When the (10-10) Fe3La2 surface in P-3m1, trigonal (3.5 Å thick film) is calculated with PBEsol+SOC, the work function is 3.49 eV.

We ran PBEsol on the (101) Ir4Sc2Mg2B surface in I4/mmm, tetragonal (18.7 Å thick film) and found that its work function is 4.07 eV.

When the (10-11) AgPt2Sc4 surface in R-3m, rhombohedral (3.9 Å thick film) is calculated with PBEsol, the work function is 2.62 eV.

We ran MS-B86bl on a nanosheet of TcAg2Br6 in R-3, rhombohedral (1L nanosheet) and found that its work function is 5.69 eV.

We ran WC on antimony replacing selenium (Sb_Se) in a sheet of CdPSe2S (on 1 of 12 sublattice sites) and found that its work function is 5.38 eV.

We ran PBEsol on the (100) Sn6Au3NiPd2 surface in C2/m, monoclinic (10.8 Å thick film) and found that its work function is 4.28 eV.

When the (101) Rh4Sc4Y5 surface in I4/m, tetragonal (7.8 Å thick film) is calculated with PBEsol, the work function is 3.11 eV.

We ran PBEsol on the (110) Zn3AuPt2 surface in P4/mmm, tetragonal (4.0 Å thick film) and found that its work function is 4.85 eV.

We ran PBEsol on the (110) Ge3C2 surface in Imm2, orthorhombic (4.9 Å thick film) and found that its work function is 4.45 eV.

When the (10-10) SnCu2Sr surface in P63/mmc, hexagonal (7.6 Å thick film) is calculated with EV93, the work function is 2.87 eV.

We ran HSE12s+SOC on the (110) surface of ScRu2Bi in Fm-3m (6.8 Å film) and found that its work function is 3.91 eV.

We ran HSE06 on the (100) surface of YZnGa3 in I4mm (12.5 Å film) and found that its work function is 4.07 eV.

When the (10-10) Zr6GeBi2 surface in P-62m, hexagonal (6.6 Å thick film) is calculated with HSE06, the work function is 3.63 eV.

When the (100) surface of RbMnSe2 in I-4m2 (3.9 Å film) is calculated with r2SCAN, the work function is 4.80 eV.

When the (110) surface of Ta2AuAl in P4/mmm (6.0 Å film) is calculated with HSE06, the work function is 3.97 eV.

When the (100) surface of BaNiGa3 in I4mm (11.0 Å film) is calculated with r2SCAN, the work function is 3.33 eV.

We ran r2SCAN on the (110) surface of TaRh5Ga4 in P4/mmm (4.1 Å film) and found that its work function is 4.64 eV.

We ran PBEsol on the (100) AgPdSrSi2 surface in I-4m2, tetragonal (6.5 Å thick film) and found that its work function is 3.90 eV.

When the (11-20) surface of NiCu4Al2 in R3m (6.6 Å film) is calculated with PBEsol, the work function is 4.44 eV.

When the (001) Ti6CO2 surface in Pnnm, orthorhombic (17.8 Å thick film) is calculated with r2SCAN, the work function is 3.14 eV.

We ran PBEsol on the (10-10) CoAuS2 surface in R-3m, rhombohedral (5.7 Å thick film) and found that its work function is 5.17 eV.

We ran r2SCAN on the (0001) surface of PtCu3 in P63/mmc (8.4 Å film) and found that its work function is 5.05 eV.

We ran r²SCAN+SOC on the (10-10) TaCaN2 surface in R-3m, rhombohedral (9.1 Å thick film) and found that its work function is 3.72 eV.

When a (10-11) thin film of MoTa6 (thickness ≈ 8 Å, indexed as {653} in the underlying cubic cell) is calculated with vdW-DF2, the work function is 3.63 eV.

We ran PBEsol on a (110) thin film of Pt3Fe2V (film thickness ca. 8 Å, Miller indices {110} in the underlying tetragonal lattice, Os substitution at the outermost Fe positions) (remark: doubtful) and found that its work function is 5.20 eV.

When the (110) GaZnPdRh surface in P4mm, tetragonal (12.9 Å thick film) is calculated with HSE12, the work function is 4.78 eV.

When a sheet of PtNb2S6 in C2/m (1 layer) is calculated with r²SCAN+rVV10 (remark: doubtful), the work function is 5.72 eV.

We ran HSE06 on the (10-10) Ru6Nb2TaTi3 surface in P-3m1, trigonal (3.8 Å thick film) and found that its work function is 3.99 eV.

We ran PBEsol on the (110) CsCl-type PdCa surface in Pm-3m, cubic (7.4 Å thick film) and found that its work function is 3.28 eV.

We ran rev-vdW-DF2 on the (001) Pd4Ti3 surface in I4/mmm, tetragonal (10.2 Å thick film) and found that its work function is 3.18 eV.

We ran PBEsol on the (110) Sc2SbTe surface in P4/mmm, tetragonal (11.6 Å thick film) and found that its work function is 3.74 eV.

When the (110) ordered Sr0.5Ca1.5Zn surface in P4mm, tetragonal (7.9 Å thick film) is calculated with BLYP, the work function is 1.30 eV.